DFT results

## Ca3La3YS8 (R-3m)
r²SCAN+rVV10 results
electrons per atom (filled shells, La 5d): 2.0
electrons per atom (filled shells, La 4f): 0.2
band centre from the Fermi level (filled shells, La 4f): -3.56 eV
electrons per atom (filled shells, Y 4d): 1.8
electrons per atom (filled shells, S 3p): 4.9
band centre from the Fermi level (filled shells, S 3p): -4.22 eV

## BaMg3Zn (P21/m)
DFT (r2SCAN) results
electrons per atom (filled shells, Ba 5p): 6.0
band centre from the Fermi level (filled shells, Ba 5p): -13.91 eV
electrons per atom (filled shells, Zn 3d): 10
band centre from the Fermi level (filled shells, Zn 3d): -7.44 eV